{"compound": "TiAlSi2", "space_group": "I4/mmm", "method": "DFT-PBE", "density [g/cm³]": 3.78, "energy above competing phases [meV/atom]": 172, "cohesive energy [eV/atom]": 4.71, "states at Fermi level [per eV per atom]": 0.40}